According to r2SCAN+rVV10, an F atom (in BF2; bonded to B, and to Si of the surface) of reacted BF3 (split into BF2 (on N and Si) and F (on Si)) on clean β-Si3N4(0001) slab (coverage 0.67 per nm²) (remark: the surface is metastable, as it has a lower form; other products may be lower) has a bonded F–B distance of 1.44 Å, a distance from adsorbate F to the bonded surface Si atom of 1.84 Å and a height relative to the topmost heavy atom of the surface before adsorption of 0.9 Å.